Calculated properties

* ScMnFe2C (space group P4/mmm): PBEsol+SOC D(E) averaged from about 0.2 eV below to about 0.2 eV above E_F 1.066 states/eV per atom, max. atomic spin moment m_s 1.640 μ_B, maximum absolute site-resolved orbital moment m_orb 0.042 μ_B